Computed values

Sn2TiS2Se4 (P3m1, No. 156), Nb on the Sn site (NbSn) (next to 6 S), Nb doping level: 25%; HSE06 hybrid DFT; computed ε(lowest unoccupied) − ε(highest occupied) 0.000 eV
ordered Mg2Si0.5Ge0.5 (P4/mmm, No. 123), neutral Ge monovacancy (VGe), 24-site supercell; DFT-LDA; computed ε(lowest unoccupied) − ε(highest occupied) 0.000 eV
MoSeTe, sheet; DFT-LDA; computed ε(lowest unoccupied) − ε(highest occupied) 0.118 eV
ordered Ga0.75Al0.25As0.25Sb0.75 (R3m, No. 160), neutral Al on the Sb site (AlSb) (site 2 of 3), 32-site supercell; PBEsol+D3(BJ); computed ε(lowest unoccupied) − ε(highest occupied) 0.000 eV
α-quartz germanium dioxide, N on the O site (NO), N doping level: 16.7%; HSE06@PBE; computed ε(lowest unoccupied) − ε(highest occupied) 2.796 eV; total magnetic moment per cell 1 μ_B; maximum spin magnetic moment on a single atom 0.310 μ_B
PdHfSi (Pnma, No. 62), neutral Si self-interstitial (Si_i), 24-site supercell; GGA-PBEsol; computed ε(lowest unoccupied) − ε(highest occupied) 0.000 eV
YScN2 (P4/mmm), S substituting for N (next to 4 Sc and 2 Y), 1 in 16; GGA-PBE; computed ε(lowest unoccupied) − ε(highest occupied) 0.000 eV
Al2In3NAs4 (Cm, No. 8), Zn on the Al site (ZnAl) (site 2 of 2), 1 out of 6; DFT-LDA; computed ε(lowest unoccupied) − ε(highest occupied) 0.000 eV